compound & space group & system & functional & result \\
\hline
AuCu3Sn4 intermetallic & Pmma & +2% biaxial strain in the (001) plane & r2SCAN & volume per atom 20.3 Å³ per atom \\
Sn3SiO8 & Cmmm & +3% uniaxial strain along [001], other dimensions held & GLLB-SC & harmonic average of the effective mass of holes over crystal directions 2.409 m0 \\
Se & P3_121 & -1.6% biaxial strain in the (0001) plane & SevenNet-l3i5+D3(BJ) (machine-learned potential) & E(ε) − E(0) 1.559 meV atom⁻¹; mean in-plane stress σ∥ (positive = tensile) -0.631 GPa \\
SnSi4CGe4 & Cm & -0.8% biaxial strain in the (001) plane & r2SCAN & longest center-to-vertex distance in the Sn coordination polyhedron 2.234 Å; lattice strain perpendicular to the (001) planes 0.479 % \\